Simulation summary

1. B<sub>4</sub>P<sub>2</sub>AsSb(11-20) surface (space group R3m), slab thickness = 8.4 Å: PBEsol calculated minimum direct energy gap 0.404 eV
2. Zn<sub>2</sub>In<sub>2</sub>O<sub>5</sub>(11-20) surface (space group R3m), slab thickness = 6.9 Å: HSE06 calculated minimum direct energy gap 2.433 eV
3. LiAlO<sub>2</sub> (lithium metaaluminate) (space group I4<sub>1</sub>/amd), (110)-oriented surface, slab thickness = 6.9 Å: LAK calculated minimum direct energy gap 4.122 eV
4. CdHg4Se2Te3 (space group I-4m2), (100) surface, 9.0 Å film: r²SCAN calculated minimum direct energy gap 0.860 eV